Q: What does WC give for cubic CaMgAu4 (F-43m) (remark: doubtful: it includes the strain energy of another functional's geometry)?
A: The formation energy is -0.51 eV/atom.

Q: What does TM give for IrSe2 (P42/mnm)?
A: The density of states within about 0.2 eV of the Fermi level is 1.145 states/eV per atom.

Q: What does EAM (force field) give for monoclinic FePt3Pd3 (Cm)?
A: The bulk modulus is 250 GPa.

Q: What does DFT-PBEsol give for tetragonal ordered In0.5Ga0.5Bi (I-42d) (biaxially strained by +3.6% in the (001) plane, cell otherwise fixed)?
A: The density of states within about 0.2 eV of the Fermi level is 0.115 states/eV per atom, the energy relative to the unstrained cell is 21.23 meV/atom and the mean in-plane stress, positive in tension is 2.644 GPa.

Q: What does DFT-r2SCAN give for hexagonal DyFe3B2 (P6/mmm) (+4.5% [11-20]/[0001] shear strain)?
A: The density of states within about 0.2 eV of the Fermi level is 0.927 states/eV per atom, the spin polarisation near the Fermi level is -73.08 % and the largest spin moment on one atom is 4.630 μB.

Q: What does WC give for monoclinic Au4Cu2Li3 (C2/m)?
A: The density of states within about 0.2 eV of the Fermi level is 0.248 states/eV per atom.

Q: What does PBEsol+U give for rhombohedral InGaCrAlO6 (R3) (spin spiral, turn angle 120°)?
A: The magnetic moment is 0.00 μB/atom.

Q: What does DFT-PBEsol give for Ru2As2TeSe (P-1) (remark: doubtful)?
A: The hole mass (harmonic mean over directions) is 0.522 m_e.

Task: estimate the DFT-PBEsol result for tetragonal Fe2PtNi3 (P4/mmm) (biaxially strained by -2.4% in the (001) plane, cell otherwise fixed).
Answer: mean distance to the nearest neighbour 2.454 Å, shortest distance from Pt to its first shell of neighbours 2.503 Å and longest distance from Pt to its first shell of neighbours 2.606 Å

Q: What does DFT (LDA) give for trigonal ordered Cd0.5Zn0.5S (P3m1) ((0001) biaxial strain, ε = +2%)?
A: The hole mass (harmonic mean over directions) is 0.421 m_e, the energy relative to the unstrained cell is 5.988 meV/atom and the mean in-plane stress, positive in tension is 2.194 GPa.

Q: What does DFT-HSE06 give for orthorhombic Cs2GeClBr3 (Immm)?
A: The longest distance from Cl to its first shell of neighbours is 2.668 Å.

Q: What does LAK give for tetragonal GePbC (I-4m2)?
A: The density of states within about 0.2 eV of the Fermi level is 0.541 states/eV per atom.